| Crystal | Case | Method | Ir–O(ligand carboxyl) bond distance (mean) [Å] | Average iridium–water bond length [Å] | no. of H-bonds donated to outer H₂O | Number of H-bonds accepted from outer-shell waters |
|---|---|---|---|---|---|---|
| [Ir(C2O4)(H2O)4]⁺ in aqueous solution | octahedral, singlet, ligand bound by 2 carboxyl O; ligand, in any protonation state: oxalate | B3LYP-D4/C-PCM with 12 explicit outer waters | 2.037 | 2.071 | 8 | 5 |